Calculated properties

Crystal; Symmetry; Functional; HSE06 direct–fundamental gap difference including SOC [eV]; HSE06 energy gap without minus with spin-orbit interaction [eV]
orthorhombic SrNb8O14; Pbam; HSE06 with spin-orbit coupling; 0.00; 0.00